First-principles data

BiAgS₂ (R3m, no. 160) by PET-MAD-S 1.6 (machine-learned potential) -> formation enthalpy -0.21 eV per atom; vs experiment: BiAgS2 (phase not stated): formation enthalpy -118.6 kJ/mol, or -0.3073 eV/atom (298 K, EMF)